Computed values

| compound | space group | system | theory | volume [Å^3/atom] |
|---|---|---|---|---|
| FeWCl6 | Cm | - | r2SCAN+U+rVV10 | 25 |
| InWO4 | P-1 | spin-unpolarized | r2SCAN meta-GGA | 12 |
| W2Fe21B6 | Fm-3m | - | r2SCAN meta-GGA | 10 |
| Mn2Zn | I4/mmm | - | r2SCAN meta-GGA | 14 |
| Al2MoO6 | P21/c | - | r2SCAN+rVV10 | 11 |
| Cd2AsSe4F | P1 | - | r2SCAN+rVV10 | 26 |
| Y3Ge | P21/m | - | r2SCAN meta-GGA | 28 |
| CsAgMoS4 | P4/n | - | r2SCAN+rVV10 | 27 |
| LuGa3O6 | Pca21 | - | r2SCAN meta-GGA | 11 |
| PdZrO3 | P21/m | - | r2SCAN meta-GGA | 14 |
| BaTi2Se5 | R3m | - | r2SCAN meta-GGA | 25 |
| NbMn2Rh3 | P-6m2 | - | r2SCAN meta-GGA | 15 |
| HfSbSiSe6 | P-1 | - | r2SCAN+rVV10 | 27 |
| WPN3 | R3m | - | r2SCAN+rVV10 | 10 |
| Cu3ZnO4 | Cm | - | r2SCAN meta-GGA | 11 |
| Ba3Cu2Ga | C2/m | - | r2SCAN meta-GGA | 38 |